Compound	Symmetry	System	Method	Remark	Result
Ta3Ga2C	P4132	-	DFT-r2SCAN	-	field gradient Vzz (Ta) -45.5 ×10²¹ V/m²; field gradient's asymmetry (Ta) 0.77; quadrupole coupling size (Ta) 3490 MHz; highest NQR line (Ta) 700 MHz; field gradient Vzz (Ga) -4.99 ×10²¹ V/m²; field gradient's asymmetry (Ga) 0.00
Pr3Ni4Ge4	Immm	-	DFT-r2SCAN	-	reflectance (450 nm) 35 %; reflectance (550 nm) 43 %; reflectance (633 nm) 50 %; reflectance (650 nm) 51 %
Al2B12H12	Fm-3	-	DFT-r2SCAN	-	electrons per atom (filled shells, Al 3p) 0.4; band centre from the valence band top (filled shells, Al 3p) -3.98 eV; electrons per atom (filled shells, B 2p) 2.4; band centre from the valence band top (filled shells, B 2p) -3.62 eV; electrons per atom (filled shells, H 1s) 0.9; band centre from the valence band top (filled shells, H 1s) -3.76 eV
MnCo2Ga4	P4/mmm	-	DFT-r2SCAN	-	shear modulus 66.7 GPa; Young's modulus 166 GPa; Poisson ratio 0.25; density 7.85 g/cm³; hydrostatic bulk modulus 110 GPa; universal anisotropy index 1.3
CrSiO2	P2/c	-	r2SCAN+U	-	shear modulus 90.8 GPa; Young's modulus 227 GPa; Poisson ratio 0.25; density 4.36 g/cm³; hydrostatic bulk modulus 149 GPa; universal anisotropy index 0.68
CuGaSn	R-3m	-	DFT-r2SCAN	-	calculated band gap 0.0 eV
RbK3Cd2Sn2	Pm	-	r2SCAN shifted to the HSE06 gap	-	refractive index at long wavelengths 3.37; electronic permittivity 11.3; refractive index at 589 nm 4.15; birefringence at long wavelengths 0.811; birefringence at 589 nm 2.569; onset of direct absorption at 1 per μm 0.68 eV
vanadium disulfide	R3m	-	r2SCAN+rVV10	-	net magnetic moment 0.0 μB per atom
strontium stannate	P21/m	-	r2SCAN shifted to the HSE06 gap	-	onset of direct absorption at 1 per μm 4.05 eV; calculated onset above band gap 0.12 eV; onset of direct absorption at 10 per μm 4.81 eV; direct absorption at 589 nm 0.00 per μm; efficiency of an ideal solar cell 0.5 μm thick by direct absorption 0.0 %
AuZnIn2	Amm2	-	DFT-r2SCAN	metallic, and in good metals electrons carry most of the heat	bulk over shear modulus 3.03; longitudinal sound speed 3.15 km/s; transverse sound speed 1.51 km/s; mean sound speed 1.69 km/s; Debye temperature 183 K; minimum lattice thermal conductivity 0.45 W/(m K)
CaMg2As2	P-3m1	-	DFT-r2SCAN	-	gap slope with pressure -23.2 meV/GPa; calculated gap slope with log volume 1.27 eV; calculated least direct gap slope with log volume -4.93 eV; hydrostatic bulk modulus 54.6 GPa
selenium	Cc	-	r2SCAN+rVV10	-	elastic constant (C46) 2.3 GPa
Hf3Mn2Si4	C2/m	-	DFT-r2SCAN	-	shear modulus 82.0 GPa; Young's modulus 204 GPa; Poisson ratio 0.24; density 8.92 g/cm³; hydrostatic bulk modulus 132 GPa; universal anisotropy index 0.91
K4Zn2SnGe	Amm2	119Sn Mössbauer effect	DFT-r2SCAN	-	isomer shift against CaSnO3 or SnO2 (Sn) 1.94 mm/s; quadrupole splitting (Sn) 0.18 mm/s; field gradient Vzz (Sn) -2.11 ×10²¹ V/m²; field gradient's asymmetry (Sn) 0.31
NaAg5Cl8	I-4	-	r2SCAN+rVV10	-	mean Bader basin volume (Na) 8.9 Å³; mean Bader basin volume (Ag) 17.9 Å³; mean Bader basin volume (Cl) 24.9 Å³
Pd6Zn5Al	Immm	-	DFT-r2SCAN	-	mean Bader basin volume (Pd) 17.4 Å³; mean Bader basin volume (Zn) 11.3 Å³; mean Bader basin volume (Al) 6.4 Å³